PBEsol on r2SCAN+rVV10 geometries gives a shorted capacitor of polar (Pca21) Hf0.5Zr0.5O2 (001) between Mo(001) electrodes (8 cation planes thick, ordered alloy, bcc Mo strained to fit the film, abrupt single-domain model, polarization counted from cubic fluorite) (remark: the same calculation in r2SCAN+rVV10 missed its lab check; the electrode is strained by up to 5.6%; includes any change in the interface's bonding) an n-type Schottky barrier for P away from the electrode relative to P toward it of -0.25 eV. LDA on r2SCAN+rVV10 geometries predicts that the Pt(111)/wz-Al0.67Sc0.33N(0001)/Pt(111) heterostructure under short-circuit conditions (8 cation planes thick, ordered alloy with zigzag chains of the rarer cation, fcc Pt strained to fit the film, single domain, with 1 N added for each outermost cation at its top interface, at the bottom electrode) (remark: the same calculation in r2SCAN+rVV10 missed its lab check; an interface reacted; includes any change in the interface's bonding) has an n-type Schottky barrier for P away from the electrode relative to P toward it of -0.32 eV. RPBE on r2SCAN+rVV10 geometries gives a (001)-oriented SrRuO3/P4mm-PbTiO3/SrRuO3 heterostructure with RuO2-terminated electrodes under short-circuit boundary conditions (17 cation planes thick, ending in PbO, at -3% biaxial strain, cubic perovskite SrRuO3 strained to fit the film, abrupt single-domain model) (remark: the same calculation in r2SCAN+rVV10 missed its lab check; sensitive to spin; carriers spilled into the film in r2SCAN+rVV10, so barriers and fields reflect a pinned band edge, not the interface; includes any change in the interface's bonding) an n-type Schottky barrier for P away from the electrode relative to P toward it of 1.79 eV. LDA on r2SCAN+rVV10 geometries predicts that a (001)-oriented SrRuO3/P4mm-BaTiO3/SrRuO3 heterostructure with RuO2-terminated electrodes under short-circuit boundary conditions (25 cation planes thick, ending in BaO, cubic perovskite SrRuO3 strained to fit the film, abrupt single-domain model) (remark: the same calculation in r2SCAN+rVV10 missed its lab check; sensitive to spin; a band edge is near the Fermi level in r2SCAN+rVV10, so carriers may spill into the film; includes any change in the interface's bonding) has an n-type Schottky barrier for P away from the electrode relative to P toward it of 0.81 eV.